First-principles data

Crystal, Symmetry, System, Functional, Calculated smallest direct gap [eV]
SrAl2TiO6, "R32, rhombohedral", at 2.5 GPa, PW91, 1.933